compound  symmetry  theory  remark  formation energy [eV atom⁻¹]
RbIF6  R-3m, rhombohedral  r2SCAN  -  -2.0
V5CuFe4  P4/mmm, tetragonal  SevenNet-l3i5 (machine-learned potential)  doubtful: it relaxed to a cell whose proportions differ from the given one's by over 8%  -0.1
MoRhNi2  P4/mmm, tetragonal  r2SCAN+rVV10  -  0.0
MgCd2Te3  Cc, monoclinic  vdW-DF-C09  doubtful: it includes the strain energy of another functional's geometry  -0.5
EuMg5  C2/m, monoclinic  MACE-MPA-0 (machine-learned potential)  doubtful: it relaxed to a cell whose proportions differ from the given one's by over 8%  0.0
Mn4VFeGe2N2  I422, tetragonal  r2SCAN  doubtful: it includes the strain energy of another functional's geometry  -0.3
LuFeNO  P4/mmm, tetragonal  PBEsol  -  -1.4
Pb2SnHf3O9  Cmmm, orthorhombic  MACE-MPA-0 (machine-learned potential)  -  -2.7